Simulation summary

## In₅NP₂As₂ [#8], neutral Inᵢ center, 30-atom cell, from the pure elements
PBEsol+D3(BJ) results
remark: doubtful: it includes the strain energy of another functional's geometry
formation energy: 1.91 eV

## Sr₂SnGe₂ [#127], neutral V_{Sn} center, 30-atom cell
PBEsol results
density of states within about 0.4 eV of the Fermi level: 0.509 states/eV per atom

## RhCo₂NiAg₂ [#1]
HSE12s results
net magnetic moment: 1.06 μB/atom

## SrCo2Ga2 [I4/mmm], (100) surface, 6.2 Å film
HSE06 results
density of states within about 0.2 eV of the Fermi level: 0.287 states/eV per atom
largest spin moment on one atom: 1.960 μB

## Y3TiGa12 [P4/mmm], neutral Ga vacancy (site 2 of 5), 32-atom cell
PBEsol results
density of states within about 0.4 eV of the Fermi level: 0.388 states/eV per atom

## Ga5AlN5As [Cm], neutral Ga vacancy (site 1 of 5), 36-atom cell, from the pure elements
r2SCAN results
formation energy: 1.07 eV

## InAu₃Sn [#59]
PBEsol results
density of states within about 0.2 eV of the Fermi level: 0.445 states/eV per atom

## scheelite-type LiBiF₄, (001) surface, 8.4 Å film
HSE06 results
calculated smallest direct gap: 5.975 eV

## Na₂NiSnO₄ [#10], neutral Na_{Ni} center, 32-atom cell
HSE06 results
calculated widest gap near the Fermi level: 2.425 eV
calculated gap between filled and empty levels: 0.396 eV
net spin moment of the cell: 5 μB
largest spin moment on one atom: 1.574 μB

## Zr₃MoRh₂ [#123], neutral V_{Mo} center, 24-atom cell, from the pure elements
SCAN results
remark: doubtful: it includes the strain energy of another functional's geometry
formation energy: 1.43 eV

## AuAl [#129], (110) surface, 10.0 Å film
LDA results
remark: doubtful: it includes the strain energy of another functional's geometry
surface energy: 0.76 J/m2

## CuAg₃Sb₄S₈ [#6]
PBEsol results
volume: 21.9 Å³/atom

## In₃Al₂AsSb₄ [#5], (100) surface, 14.9 Å film
PBEsol results
ionization energy: 4.88 eV

## Sc7Co2Se2 [Imm2], (010) surface, 20.7 Å film
PBEsol results
density of states within about 0.2 eV of the Fermi level: 0.925 states/eV per atom

## TiMoC [#160], N_{C} center (site 2 of 2), 1 in 8
PBEsol results
density of states within about 0.4 eV of the Fermi level: 0.720 states/eV per atom

## Hf₃N₂ [#167], (101̄1) surface, 9.1 Å film
PBEsol results
surface energy: 2.58 J/m2

## Pt₇PdGe₂Si₆ [#6], neutral V_{Pt} center (site 4 of 7), 32-atom cell, from the pure elements
AM05 results
remark: doubtful: it includes the strain energy of another functional's geometry
formation energy: 2.33 eV

## Y₄GaN₃ [#194], neutral Ga_{Y} center (6-fold site), 48-atom cell
HISS results
density of states within about 0.4 eV of the Fermi level: 0.191 states/eV per atom

## Ag₃In₅Sn [#8], neutral V_{Ag} center (next to 2 Ag, 6 In and 2 Sn), 27-atom cell, from the pure elements
r2SCAN+SOC results
remark: doubtful: it includes the strain energy of another functional's geometry
formation energy: -0.03 eV

## TiMn2Pt3 [Cmmm]
PBEsol results
remark: not the ground state
net magnetic moment: 1.16 μB/atom

## Zr₂Co₂Al [#71], neutral Bᵢ center, 30-atom cell, from the pure elements
r2SCAN+rVV10+SOC results
remark: doubtful: it includes the strain energy of another functional's geometry
formation energy: -0.24 eV

## Rb₂PdH₄ [#139], (100) surface, 9.0 Å film
HSE06 results
calculated smallest direct gap: 3.819 eV

## MgPb₃S₃Se [#8], (010) surface, 10.2 Å film
r2SCAN results
surface energy: 0.45 J/m2

## NbWTe₄ [#8]
LDA results
density of states within about 0.2 eV of the Fermi level: 0.540 states/eV per atom

## Ca₂Ag [#139]
r2SCAN+SOC results
remark: doubtful: it includes the strain energy of another functional's geometry
formation energy: -0.20 eV/atom

## Mo₆Cr₇ [#166], Ta_{Mo} center (8-fold site), 1 in 24
HSEsol results
density of states within about 0.4 eV of the Fermi level: 0.704 states/eV per atom

## ordered Ba₂Si₀.₅Ge₀.₅ [#166], neutral V_{Ba} center (next to 3 Ge and 1 Si), 24-atom cell
optB88-vdW results
remark: doubtful
calculated widest gap near the Fermi level: 0.256 eV

## TiVPd4 [C2/m]
AM05 results
density of states within about 0.4 eV of the Fermi level: 0.867 states/eV per atom

## NiAl₂ [#139], (100) surface, 10.0 Å film
mBEEF results
calculated band gap: 0.00 eV

## Sc2As [P4/nmm], (100) surface, 11.8 Å film
HSE06 results
remark: doubtful: it includes the strain energy of another functional's geometry
surface energy: 1.21 J/m2

## Mo₃S₅Te [#8], ultrathin sheet, 2 layers
HSE06+D3 results
remark: doubtful
ionization energy: 4.87 eV

## chalcopyrite CdSiP₂
WC results
remark: doubtful: it includes the strain energy of another functional's geometry
formation energy: -0.20 eV/atom
observed: formation enthalpy = -108.8 kJ/mol